{"compound": "AuGaI4", "space_group": "C2/m, no. 12", "system": "under 3 GPa pressure", "method": "PBE+D3(BJ)", "unit-cell parameter a [Å]": 13.21, "unit-cell edge length b [Å]": 3.978, "cell length c [Å]": 7.157, "volumetric mass density [g/cm3]": 7.163, "average nearest-neighbor distance [Å]": 2.649, "mean distance between the gallium site and the 6 closest atoms [Å]": 2.804}
{"compound": "MgZnW2O8", "space_group": "P2, no. 3", "system": "uniaxial strain ∥ [001]: +1%", "method": "HSE06@PBE", "calculated smallest direct gap [eV]": 5.015}
{"compound": "TiTa2Si6", "space_group": "C222", "system": "+1.6% uniaxial strain along [100], other dimensions held", "method": "GGA-PBEsol", "calculated energy band gap [eV]": 0.0}
{"compound": "Zr2AlC MAX phase", "method": "BLYP", "calculated energy band gap [eV]": 0.0}
{"compound": "SrPbPI", "space_group": "Pmm2", "method": "rev-vdW-DF2", "remark": "without LO-TO splitting", "maximum zone-center phonon frequency (no LO-TO splitting) [cm⁻¹]": 267}
{"compound": "TiWO5", "space_group": "Pmc2_1, no. 26", "method": "DFT-LDA", "remark": "doubtful: it includes the strain energy of another functional's geometry", "formation energy per atom [eV/atom]": -2.6}
{"compound": "Ba2ZrTiTe6", "space_group": "P-3m1, no. 164", "method": "GGA-PBE", "DOS within ~0.2 eV of E_F [states/eV per atom]": 0.449}
{"compound": "Co2RhNiP2", "space_group": "P-62m, no. 189", "system": "uniaxial strain ∥ [0001]: +2%", "method": "GGA-PBE", "unit-cell parameter a [Å]": 5.983, "cell length c [Å]": 6.816, "volumetric mass density [g/cm3]": 8.049, "average nearest-neighbor distance [Å]": 2.267, "shortest bond length from Rh to its first coordination sphere [Å]": 2.212, "longest center-to-vertex distance in the Rh coordination polyhedron [Å]": 2.394}
{"compound": "Ge2N2O", "space_group": "Cmc2_1, no. 36", "method": "GGA-PBE", "m_h* (harmonic average over directions) [mₑ]": 1.496}
{"compound": "MnFe2CoNi8", "space_group": "Pmm2", "system": "+0.8% biaxial strain in the (010) plane", "method": "GGA-PBE", "atomic volume [Å^3/atom]": 11}
{"compound": "W2MoS6", "system": "sheet, -0.5% biaxial strain in its plane", "method": "GGA-PBEsol", "average nearest-neighbor distance [Å]": 2.392, "distance between the outermost atomic planes [Å]": 3.146, "shortest bond length from S to its first coordination sphere [Å]": 2.388, "longest center-to-vertex distance in the S coordination polyhedron [Å]": 2.398}
{"compound": "Ba2ZrHfO6", "space_group": "Fm-3m, no. 225", "method": "optB88-vdW", "calculated smallest direct gap [eV]": 3.360}
{"compound": "TaVCo4", "space_group": "F-43m, no. 216", "system": "at the lattice parameters of TaNbCo4", "method": "GGA-PBEsol", "remark": "doubtful", "magnetization M [μ_B/atom]": 0.3}
{"compound": "Pb2SnGe", "space_group": "P-4m2, no. 115", "system": "-3% strain along [110], no Poisson relaxation", "method": "PET-OMAD-S (machine-learned potential)", "energy relative to the unstrained structure [meV per atom]": 4.993, "uniaxial stress (+ tensile, − compressive) [GPa]": -1.574}
{"compound": "Ta2MoVC4", "space_group": "C2/m", "system": "+1% biaxial strain in the (001) plane", "method": "PW91", "calculated energy band gap [eV]": 0.0}
{"compound": "Pt2Pd2GeSi", "space_group": "Cm, no. 8", "system": "uniaxial strain ∥ [010]: +2.4%", "method": "r2SCAN meta-GGA", "DOS within ~0.4 eV of E_F [states/eV per atom]": 0.336, "uniaxial stress (+ tensile, − compressive) [GPa]": 2.234}